Relaxed structures from a DFT study of these cases:
- an O vacancy with added Cl near the interface of HfSiO4 on Si(001)
- an O vacancy near the interface of HfSiO4 on Si(001)

They can include metastable forms and reference structures, such as a clean host or a free molecule. Learned potentials proposed many of the starting structures, and made any amorphous part.

A periodic cell (ClH4Hf19O87Si123, charge +1), relaxed in HSE06:
234
Lattice="10.8885 0 0 0 10.8885 0 -1.2979 0.0441 32.6726" pbc="T T T"
O 9.197 1.398 0.144
O 1.144 3.913 0.074
O 3.544 6.786 0.078
Si 0.217 5.214 0.459
Si 4.784 5.757 0.456
Si 5.606 10.237 0.506
Si 8.071 2.483 0.627
Si 10.305 0.325 0.695
Si 7.384 8.626 0.65
Si 2.221 2.863 0.75
Si 2.526 7.905 0.754
Si 9.288 4.164 1.724
Si 6.449 1.229 1.776
Si 6.402 6.849 1.81
Si 3.793 4.122 1.897
Si 3.811 9.504 1.879
Si 9.147 9.543 1.884
Si 0.991 1.388 2.047
Si 1.062 6.704 2.067
Si 5.131 2.654 3.143
Si 7.834 5.451 3.079
Si 10.501 8.137 3.217
Si 2.409 10.851 3.225
Si 10.523 2.817 3.278
Si 5.075 8.114 3.292
Si 7.81 10.883 3.275
Si 2.453 5.39 3.38
Si 6.503 4.05 4.478
Si 3.748 1.347 4.562
Si 9.172 1.391 4.586
Si 9.132 6.776 4.551
Si 1.021 9.486 4.552
Si 6.449 9.499 4.61
Si 1.023 4.061 4.668
Si 3.764 6.788 4.688
Si 7.809 2.724 5.922
Si 5.154 5.381 5.918
Si 10.508 5.436 5.935
Si 7.799 8.121 5.944
Si 5.079 10.867 5.936
Si 10.549 10.875 5.89
Si 2.376 2.662 5.959
Si 2.355 8.152 5.959
Si 9.187 9.502 7.247
Si 1.003 1.303 7.303
Si 6.454 1.345 7.261
Si 3.754 4.046 7.262
Si 9.162 4.061 7.3
Si 0.987 6.783 7.278
Si 6.459 6.75 7.317
Si 3.716 9.511 7.309
Si 5.099 2.691 8.615
Si 10.514 2.671 8.637
Si 2.371 5.414 8.592
Si 5.071 8.122 8.648
Si 10.52 8.132 8.615
Si 7.808 10.849 8.592
Si 7.809 5.397 8.681
Si 2.348 10.843 8.677
Si 1.011 4.058 9.94
Si 3.748 1.343 9.963
Si 9.134 1.298 9.987
Si 6.424 4.028 10.018
Si 3.695 6.757 10.001
Si 9.171 6.789 9.992
Si 0.981 9.441 10
Si 6.46 9.495 9.972
Si 2.396 2.725 11.276
Si -0.345 5.412 11.3
Si 7.795 8.127 11.349
Si -0.42 10.774 11.313
Si 5.096 10.865 11.311
Si 7.753 2.628 11.362
Si 5.058 5.402 11.36
Si 2.333 8.095 11.383
Si 1.045 1.265 12.474
Si 9.164 4.031 12.592
Si 3.759 9.491 12.644
Si 3.695 4.062 12.735
Si 6.422 6.773 12.702
Si 6.381 1.292 12.781
Si 0.962 6.722 12.752
Si 9.11 9.46 12.767
Si -0.317 2.584 13.752
Si 2.367 10.875 13.898
Si 7.786 5.339 13.986
Si 5.003 2.684 14.125
Si 2.352 5.41 14.135
Si -0.427 8.058 14.114
Si 5.085 8.175 14.068
Si 7.696 10.77 14.156
Si 9.237 1.311 15.159
Si 0.952 3.852 15.223
Si 1.04 9.514 15.235
Si 3.59 1.302 15.431
Si 6.314 4.158 15.412
Si 9.009 6.718 15.47
Si 3.703 6.88 15.457
Si 6.392 9.404 15.663
Si 10.044 4.814 16.307
Si -0.227 0.08 16.481
O 7.079 3.318 16.615
Si 8.646 2.896 16.745
Si 5.437 5.917 16.651
Si 2.552 8.518 16.695
Si 1.917 2.313 16.786
Si 4.739 10.69 16.808
Si 7.231 7.487 16.906
O 0.839 1.128 17.176
O 3.612 9.605 17.49
H 9.915 10.254 17.549
Cl 0.628 5.217 17.884
O 1.624 7.942 17.892
H 5.063 5.398 17.988
O 5.297 0.714 18.083
O 8.955 2.219 18.156
O 2.272 2.814 18.292
O 7.621 7.536 18.508
Hf 0.628 7.23 19.382
Si 4.844 1.084 19.58
O 3.225 0.71 19.708
O 4.113 7.82 19.84
O 9.998 8.635 19.821
O -0.148 0.516 19.897
O 9.831 5.96 20.033
Hf 9 1.794 20.063
Hf 1.59 2.165 20.058
O 5.17 2.549 20.148
O 4.417 5.155 20.249
O 1.411 9.231 20.227
Hf 3.38 9.582 20.228
O 7.59 0.496 20.293
O -0.025 3.342 20.291
O 2.004 6.357 20.382
Hf 8.273 7.375 20.374
O 8.404 3.693 20.518
Si -0.08 9.896 20.52
O 5.288 10.672 20.541
Si 3.605 6.5 20.661
Si 9.776 4.472 20.79
Si 4.361 3.717 20.996
O 2.824 3.268 21.068
O 7.674 9.09 21.289
Si 6.737 10.476 21.457
O 7.118 6.326 21.686
O 1.48 1.054 21.989
O -0.405 9.939 22.09
O 9.445 1.699 22.179
O 3.781 6.849 22.202
O 3.228 9.883 22.215
O -0.868 4.844 22.347
O 9.36 7.46 22.361
O 5.027 3.956 22.488
O 5.802 9.313 22.627
O 7.027 0.647 22.682
Si 2.738 0.449 22.859
O 3.929 1.472 22.961
Si 8.127 1.733 23.192
Hf 7.434 8.083 23.219
Si 9.738 6.157 23.256
Hf -0.093 0.429 23.392
O 7.456 3.179 23.426
Hf 6.66 5.101 23.373
Hf 4.272 8.262 23.472
O 5.832 7.028 23.959
O 8.329 6.02 24.085
O 2.215 8.044 24.106
O 1.922 0.145 24.227
O 0.124 6.31 24.198
Hf 4.675 2.788 24.256
O 9 1.043 24.408
O 7.919 9.222 24.67
Si 1.428 6.882 24.936
O 5.734 1.36 25.039
O -0.16 10.052 24.997
O 5.703 4.47 25.172
O 2.49 5.694 25.234
O 4.05 9.34 25.247
O 3.087 3.172 25.349
Hf 1.826 9.485 25.818
Hf 8.937 10.357 25.862
Si 2.572 4.425 26.239
O 1.046 7.725 26.256
Si 5.975 1.167 26.604
Si 4.591 9.373 26.778
O 7.501 0.725 26.936
O -1.01 1.191 26.999
O 1.117 4.293 26.952
O 5.701 8.255 27.128
O 5.111 10.835 27.155
O 5.695 2.58 27.287
Hf 5.758 4.506 27.269
O 1.216 10.635 27.303
O 9.007 9.183 27.44
O 3.63 4.66 27.468
O 3.207 9.179 27.57
O 7.668 4.78 27.777
Si 0.238 0.802 27.891
O 1.164 2.044 28.436
Hf 8.436 1.132 28.72
O 5.2 6.21 28.668
Si 5.823 7.712 28.68
Hf 0.627 4.124 28.799
O 9.594 3.234 28.907
Si 8.502 8.917 28.945
Si 8.681 4.626 29.027
O 3.575 0.887 29.123
O -0.888 5.628 29.089
O 7.404 7.717 29.054
O -0.572 0.345 29.244
O 5.297 3.878 29.532
O 7.87 10.297 29.484
Si 2.339 1.726 29.623
O 4.922 8.621 29.635
Hf 3.692 5.082 29.73
O 1.642 5.74 29.653
Hf 3.358 9.827 29.746
O 7.177 2.109 29.783
O 2.432 3.341 29.919
O -1.056 8.532 29.851
O 1.635 8.797 29.978
Si 6.565 3.428 30.442
O 7.754 4.563 30.364
Hf 0.199 7.033 30.443
O 1.604 0.676 30.625
Hf 0.206 10.113 30.789
O 3.969 5.39 31.616
O 3.838 10.28 31.626
O -0.94 6.101 31.738
H 6.492 8.272 31.949
O 6.097 3.189 31.957
O 0.392 8.434 32.091
O -1.065 10.785 32.063
H 1.618 2.208 32.325

A periodic cell (ClH4Hf19O87Si123, net moment 1 μB), relaxed in HSE06:
234
Lattice="10.8885 0 0 0 10.8885 0 -1.2979 0.0441 32.6726" pbc="T T T"
O 1.185 3.918 0.096
O 3.58 6.798 0.096
O 9.237 1.404 0.156
Si 0.242 5.21 0.475
Si 4.813 5.757 0.454
Si 5.619 10.231 0.48
Si 8.101 2.482 0.636
Si 10.339 0.324 0.707
Si 2.541 7.91 0.739
Si 7.414 8.631 0.656
Si 2.261 2.866 0.77
Si 9.319 4.159 1.747
Si 6.479 1.222 1.78
Si 6.438 6.848 1.816
Si 3.834 4.128 1.916
Si 3.835 9.504 1.877
Si 9.178 9.548 1.901
Si 1.029 1.386 2.063
Si 1.094 6.71 2.075
Si 7.876 5.459 3.104
Si 5.179 2.659 3.162
Si 10.543 8.146 3.239
Si 2.454 10.856 3.247
Si 10.565 2.817 3.303
Si 5.111 8.12 3.3
Si 7.844 10.89 3.294
Si 2.495 5.403 3.395
Si 6.553 4.052 4.511
Si 3.798 1.353 4.588
Si 9.214 1.393 4.616
Si 9.181 6.783 4.579
Si 1.07 9.49 4.585
Si 6.491 9.501 4.631
Si 1.072 4.067 4.691
Si 3.811 6.793 4.713
Si 10.6 10.883 5.928
Si 2.431 2.672 5.989
Si 7.864 2.731 5.965
Si 5.206 5.39 5.953
Si 10.565 5.447 5.966
Si 7.85 8.131 5.974
Si 2.41 8.158 6
Si 5.134 10.875 5.968
Si 1.065 1.314 7.343
Si 6.507 1.349 7.31
Si 3.812 4.05 7.306
Si 9.23 4.071 7.34
Si 1.044 6.785 7.326
Si 9.24 9.51 7.288
Si 6.52 6.757 7.355
Si 3.78 9.518 7.35
Si 2.436 5.418 8.646
Si 7.87 10.857 8.646
Si -0.298 2.691 8.686
Si 5.157 2.7 8.671
Si 7.88 5.409 8.722
Si -0.31 8.144 8.662
Si 5.142 8.132 8.695
Si 2.418 10.857 8.718
Si 3.814 1.347 10.032
Si 9.204 1.321 10.027
Si 1.095 4.058 10.018
Si 3.77 6.764 10.048
Si 9.239 6.797 10.05
Si 1.055 9.454 10.039
Si 6.533 9.495 10.038
Si 6.498 4.041 10.063
Si -0.333 10.806 11.34
Si 7.83 2.648 11.409
Si 2.479 2.725 11.371
Si -0.265 5.429 11.357
Si 5.146 5.422 11.407
Si 2.411 8.109 11.42
Si 7.87 8.126 11.422
Si 5.168 10.866 11.374
Si 1.105 1.268 12.569
Si 9.23 4.063 12.644
Si 3.821 9.494 12.709
Si 6.471 1.296 12.831
Si 3.822 4.069 12.803
Si 1.061 6.741 12.805
Si 6.487 6.783 12.788
Si 9.22 9.49 12.787
Si -0.276 2.61 13.8
Si 7.868 5.354 14.038
Si 2.438 10.869 13.967
Si -0.307 8.122 14.134
Si 5.141 8.189 14.128
Si 5.137 2.693 14.201
Si 2.468 5.426 14.168
Si 7.818 10.782 14.174
Si 9.288 1.362 15.239
Si 1.07 3.844 15.221
Si 9.087 6.825 15.437
Si 1.156 9.515 15.375
Si 3.66 1.323 15.463
Si 6.585 4.021 15.53
Si 3.836 6.833 15.555
Si 6.495 9.431 15.66
Si -0.586 5.056 16.236
Si -0.145 0.135 16.547
Si 8.298 2.866 16.711
Si 5.624 5.824 16.675
Si 1.994 2.357 16.804
Si 2.738 8.522 16.822
Si 4.896 10.761 16.795
Si 7.296 7.508 16.857
O 9.337 4.101 17.121
O 0.887 1.205 17.311
O 3.842 9.633 17.541
Cl 0.991 5.721 17.646
H 9.981 10.29 17.589
O 5.35 0.813 18.077
O 8.171 2.028 18.076
H 5.252 5.45 18.062
O 2.339 2.94 18.28
O 2.048 8.257 18.309
O 7.619 7.56 18.472
Hf 0.621 7.335 19.476
O 3.161 0.686 19.607
Si 4.794 1.048 19.567
O -0.319 0.534 19.821
O 9.9 8.66 19.782
Hf 8.827 1.808 19.926
Hf 1.518 2.135 19.929
O 9.867 5.984 19.914
Hf 3.213 9.481 19.886
O -0.099 3.329 20.082
O 4.163 7.798 20.113
O 5.081 2.511 20.169
O 4.277 5.112 20.241
O 7.51 0.472 20.309
Hf 8.218 7.358 20.329
O 8.352 3.749 20.365
O 1.249 9.282 20.35
O 1.936 6.437 20.518
Si -0.251 9.947 20.514
O 5.208 10.604 20.465
Si 9.751 4.475 20.636
Si 3.552 6.452 20.8
O 2.699 3.211 21.038
Si 4.235 3.667 20.976
O 7.588 9.051 21.238
Si 6.63 10.437 21.435
O 7.044 6.305 21.636
O 1.388 0.995 21.863
O 3.18 9.819 22.042
O 9.335 1.75 22.09
O -0.645 9.995 22.067
O 9.997 4.82 22.206
O 9.315 7.418 22.29
O 3.744 6.615 22.368
O 4.912 3.923 22.462
O 5.762 9.321 22.608
Si 2.667 0.355 22.696
O 6.933 0.633 22.655
O 3.826 1.418 22.905
Si 8.032 1.743 23.111
Si 9.684 6.094 23.162
Hf 7.381 8.074 23.174
Hf -0.175 0.481 23.314
O 7.339 3.18 23.348
Hf 6.549 5.112 23.315
Hf 4.176 8.275 23.353
O 5.795 7.053 23.921
O 8.279 5.946 23.995
O 2.12 8.036 24.014
O 1.854 0.07 24.081
O 0.068 6.244 24.118
Hf 4.578 2.74 24.184
O 8.922 1.076 24.342
O 7.893 9.198 24.636
Si 1.35 6.871 24.857
O -0.226 10.107 24.941
O 5.664 1.358 25.012
O 5.626 4.444 25.144
O 2.422 5.708 25.223
O 3.98 9.277 25.178
O 3.016 3.174 25.308
Hf 1.744 9.488 25.712
Hf 8.872 10.386 25.797
Si 2.523 4.428 26.208
O 0.94 7.74 26.155
Si 5.907 1.148 26.573
Si 4.52 9.326 26.712
O 7.442 0.729 26.91
O 1.075 4.288 26.939
O -1.058 1.208 26.97
O 5.635 8.211 27.071
O 5.061 10.786 27.086
Hf 5.71 4.473 27.207
O 1.193 10.671 27.202
O 5.621 2.548 27.285
O 3.59 4.648 27.438
O 8.978 9.226 27.4
O 3.146 9.156 27.523
O 7.626 4.742 27.739
Si 0.205 0.799 27.837
O 1.126 2.034 28.416
O 5.183 6.175 28.64
Si 5.79 7.685 28.622
Hf 8.404 1.118 28.684
Hf 0.594 4.112 28.783
O 9.562 3.222 28.887
Si 8.475 8.919 28.897
Si 8.64 4.61 28.99
O 7.377 7.716 28.979
O 3.535 0.867 29.092
O -0.929 5.616 29.067
O -0.591 0.316 29.194
O 7.843 10.288 29.467
Si 2.303 1.713 29.597
O 5.253 3.843 29.551
O 1.607 5.728 29.647
O 4.896 8.592 29.589
Hf 3.675 5.062 29.715
Hf 3.342 9.805 29.706
O 7.161 2.097 29.768
O -1.09 8.517 29.816
O 2.402 3.327 29.897
O 1.611 8.798 29.94
O 7.72 4.561 30.331
Si 6.545 3.413 30.434
Hf 0.16 7.017 30.421
O 1.571 0.676 30.614
Hf 0.185 10.104 30.754
O 3.961 5.386 31.602
O 3.84 10.26 31.599
O -0.945 6.081 31.74
O 6.123 3.18 31.965
H 6.535 8.272 31.958
O 0.405 8.414 32.065
O -1.05 10.771 32.067
H 1.655 2.212 32.34
